formula, case, method, remark, "relaxation energy (charge 0, from the geometry of charge +1) [eV]", "Huang Rhys factor (charge 0, from the geometry of charge +1)"
monoclinic HfO2, "hydrogen at an interstitial site, total magnetization (μB): 0 for q = +1, 1 for q = 0, metastable minimum for q = 0", DFT-HSE06, one charge is never the lowest (negative U); from an extrapolated curve; such values missed their lab check, 0.75, 19